[PBEsol+DMFT] Ni2AuSn4 (space group R-3m, #166): maximum dynamically screened moment of a d shell in the paramagnetic state = 0.036 μ_B, largest equal-time local magnetic moment of any d shell = 0.952 μ_B, quasi-particle mass in units of the bare band mass = 1.111
[PBEsol+DMFT] γ-Ni, ε_biax = +1.5% in the (110) plane: maximum dynamically screened moment of a d shell in the paramagnetic state = 0.321 μ_B, largest equal-time local magnetic moment of any d shell = 1.041 μ_B, quasi-particle mass in units of the bare band mass = 2.280
[PBEsol+DMFT] Cs2LiVI6 (space group P-3m1, #164): maximum dynamically screened moment of a d shell in the paramagnetic state = 2.175 μ_B, largest equal-time local magnetic moment of any d shell = 2.431 μ_B
[PBEsol+DMFT] L10 NiFe (space group P4/mmm, #123), shear strain of +1.12% between the [001] and [100] directions: maximum dynamically screened moment of a d shell in the paramagnetic state = 2.074 μ_B, largest equal-time local magnetic moment of any d shell = 2.499 μ_B
[PBEsol+DMFT] TiPSe (space group Immm): maximum dynamically screened moment of a d shell in the paramagnetic state = 0.000 μ_B, largest equal-time local magnetic moment of any d shell = 1.565 μ_B, quasi-particle mass in units of the bare band mass = 1.061
[PBEsol+DMFT] La2PdCuSb2O2 (space group P-4m2): maximum dynamically screened moment of a d shell in the paramagnetic state = 0.020 μ_B, largest equal-time local magnetic moment of any d shell = 0.723 μ_B, quasi-particle mass in units of the bare band mass = 1.010
[PBEsol+DMFT] Ti3MoCo2Si2Ge (space group Pm): maximum dynamically screened moment of a d shell in the paramagnetic state = 0.191 μ_B, largest equal-time local magnetic moment of any d shell = 1.709 μ_B, quasi-particle mass in units of the bare band mass = 1.294
[PBEsol+DMFT] RhSn (space group Pnma, #62), ε_biax = -1.2% in the (100) plane: maximum dynamically screened moment of a d shell in the paramagnetic state = 0.026 μ_B, largest equal-time local magnetic moment of any d shell = 1.131 μ_B, quasi-particle mass in units of the bare band mass = 1.067
[PBEsol+DMFT] NaRhS2 (space group P-3m1, #164): maximum dynamically screened moment of a d shell in the paramagnetic state = 0.000 μ_B, largest equal-time local magnetic moment of any d shell = 1.159 μ_B
[PBEsol+DMFT] FeBi2F8 (space group C2/m, #12): maximum dynamically screened moment of a d shell in the paramagnetic state = 3.919 μ_B, largest equal-time local magnetic moment of any d shell = 3.929 μ_B
[PBEsol+DMFT] Ca3HfMn2O9 (space group P-3m1): maximum dynamically screened moment of a d shell in the paramagnetic state = 2.901 μ_B, largest equal-time local magnetic moment of any d shell = 3.110 μ_B
[PBEsol+DMFT] MnFeAu4Pd3 (space group P1): maximum dynamically screened moment of a d shell in the paramagnetic state = 4.088 μ_B, largest equal-time local magnetic moment of any d shell = 4.162 μ_B
[PBEsol+DMFT] Co2B (space group I4/mcm): maximum dynamically screened moment of a d shell in the paramagnetic state = 0.421 μ_B, largest equal-time local magnetic moment of any d shell = 1.482 μ_B, quasi-particle mass in units of the bare band mass = 1.728
[PBEsol+DMFT] CrAu2 (space group Pnma, #62), pressurized to 3 GPa: maximum dynamically screened moment of a d shell in the paramagnetic state = 4.331 μ_B, largest equal-time local magnetic moment of any d shell = 4.416 μ_B
[PBEsol+DMFT] TiCo (space group Pm-3m), -3.6% uniaxial strain along [111]: maximum dynamically screened moment of a d shell in the paramagnetic state = 0.389 μ_B, largest equal-time local magnetic moment of any d shell = 1.625 μ_B, quasi-particle mass in units of the bare band mass = 1.542
[PBEsol+DMFT] Sc2PdSb3 (space group P-4m2), -1.5% biaxial strain in the (001) plane: maximum dynamically screened moment of a d shell in the paramagnetic state = 0.015 μ_B, largest equal-time local magnetic moment of any d shell = 0.687 μ_B, quasi-particle mass in units of the bare band mass = 1.004
[PBEsol+DMFT] VAg3 (space group I4/mmm, #139) (remark: not the ground state): maximum dynamically screened moment of a d shell in the paramagnetic state = 3.498 μ_B, largest equal-time local magnetic moment of any d shell = 3.632 μ_B
[PBEsol+DMFT] CuNiO2 (space group I4122, #98), +3% biaxial strain parallel to (100), zero out-of-plane strain: maximum dynamically screened moment of a d shell in the paramagnetic state = 1.819 μ_B, largest equal-time local magnetic moment of any d shell = 1.869 μ_B
[PBEsol+DMFT] TiIr2 (space group Cmcm): maximum dynamically screened moment of a d shell in the paramagnetic state = 0.094 μ_B, largest equal-time local magnetic moment of any d shell = 1.571 μ_B, quasi-particle mass in units of the bare band mass = 1.044
[PBEsol+DMFT] Cu4S3 (space group I41/amd, #141): maximum dynamically screened moment of a d shell in the paramagnetic state = 0.022 μ_B, largest equal-time local magnetic moment of any d shell = 0.354 μ_B, quasi-particle mass in units of the bare band mass = 1.002
[PBEsol+DMFT] LiMnAsO (space group Pmma, #51): maximum dynamically screened moment of a d shell in the paramagnetic state = 3.316 μ_B, largest equal-time local magnetic moment of any d shell = 3.529 μ_B
[PBEsol+DMFT] Ti6CSb (space group R-3, #148): maximum dynamically screened moment of a d shell in the paramagnetic state = 0.121 μ_B, largest equal-time local magnetic moment of any d shell = 1.639 μ_B, quasi-particle mass in units of the bare band mass = 1.203
[PBEsol+DMFT] Sc5TiZn6 (space group Immm, #71) (remark: doubtful: the result may owe much to the strain of another method's geometry): maximum dynamically screened moment of a d shell in the paramagnetic state = 0.892 μ_B, largest equal-time local magnetic moment of any d shell = 1.904 μ_B, quasi-particle mass in units of the bare band mass = 1.263
[PBEsol+DMFT] SrCo4P3 (space group P4/mmm, #123): maximum dynamically screened moment of a d shell in the paramagnetic state = 0.078 μ_B, largest equal-time local magnetic moment of any d shell = 1.383 μ_B, quasi-particle mass in units of the bare band mass = 1.255